Compound & System & Functional & Remark & Result \\
\hline
pseudomorphic Al0.5Ga0.5N on GaN(0001) & mean line of the regular Ga atoms inside the GaN in a stack & PBEsol ΔSCF on HSE06 geometries & one small model of the interface; the alloy is an ordered stand-in & Ga 2p XPS chemical shift relative to the free GaCl$_{3}$ molecule (solid referred to the valence band edge of GaN, molecule to the vacuum level) -10.23 eV \\
Al2O3 on cation-terminated In0.5Ga0.5As(001) & mean line of the regular Ga atoms inside the In0.5Ga0.5As in a stack & r2SCAN ΔSCF on HSE06 geometries & one small model of the interface; the alloy is an ordered stand-in & Ga 2p XPS chemical shift relative to the free GaCl$_{3}$ molecule (solid referred to the valence band edge of In$_{0.5}$Ga$_{0.5}$As, molecule to the vacuum level) -9.33 eV \\